[PBEsol] Pb3Sn2Se4Te (R3m): bulk elastic modulus = 52 GPa